Task: estimate the r²SCAN ΔSCF result for a S_{Si} center in zinc-blende Si₀.₅Ge₀.₅ (F4̄3m) (an ordered alloy, charge 0, atom: Si with 4 Ge at 2.39 to 2.41 Å, 3.9 Å from the defect) (remark: such values missed their lab check; one k-point can split like atoms by about 0.3 eV; the frozen core may make Si's shifts 10 to 20% too large).
Answer: core-level Si 2p binding-energy shift (relative to the perfect crystal) 0.09 eV, initial-state part of the Si 2p shift (relative to the perfect crystal) 0.10 eV and final-state (screening) part of the Si 2p shift (relative to the perfect crystal) -0.01 eV

Q: What does B2GP-PLYP-D3(BJ)//ωB97X-D3(BJ) give for dissociative electron attachment to gas-phase PbS producing Pb⁻ and S (remark: not checked against measurements)?
A: The thermochemical threshold energy at 0 K is 3.44 eV.